At the PET-OMAD-S (machine-learned potential) level, orthorhombic intermetallic LuHf2In5 in Cmmm, No. 65 shows a transverse speed of sound in a polycrystal of 1.832 km/s and an elastic Debye temperature of 217.8 K.